| Crystal | Symmetry | Method | Hill-averaged shear modulus GH [GPa] | Aggregate Young's modulus Y (VRH) [GPa] | Elastic tensor component C11 [GPa] | Elastic tensor component C12 [GPa] | Elastic tensor component C13 [GPa] | Elastic tensor component C33 [GPa] |
|---|---|---|---|---|---|---|---|---|
| Pt3Te2 | R32 | PET-OMat-S (machine-learned potential) | 31.69 | 86.65 | 156.6 | 94.28 | 77.24 | 167.1 |
| trigonal Cd₃HgSeTe₃ | P3m1, trigonal | Stillinger-Weber (force field) | 20.32 | 53.01 | 73.64 | 32.36 | 29.03 | 77.58 |